crystal	symmetry	system	method	remark	result
B3Hf2	Cmcm	Ga substitutional on B (Ga_B) (site 3 of 3), 1 in every 30 substituted	r²SCAN+SOC	doubtful: it includes the strain energy of another functional's geometry	substitution energy 1.93 eV
Ba3NSn (11-20) surface	P6_3/mmc	thickness t = 15.1 Å	vdW-DF3-opt2	-	density of states within about 0.2 eV of the Fermi energy 0.911 states/eV per atom